According to r²SCAN+rVV10 on rev-vdW-DF2 geometries, an ordered monolayer of the phosphonic acid C8H19O3P (R-PO(OH)2 → RPO3H* + ½ H2, R = octyl) on clean Ti(0001) (grafting density 3.37 molecules/nm², 1 per simulation cell) (remark: this kind of calculation missed its lab check; r2SCAN+rVV10's magnetism here may be an artefact; such changes were mostly too negative; a packing that reacted further is lower, so the layer may not last; without spin, though the layer may be magnetic) has a work function shift ΔΦ on coating of -2.11 eV.